crystal  symmetry  method  remark  ΔE relative to the WZ phase [meV/atom]
CdO  Fm-3m  TPSS  doubtful: it includes the strain energy of another functional's geometry  -66.02
ZnS  P63/mmc  MS2  doubtful: it includes the strain energy of another functional's geometry  304.3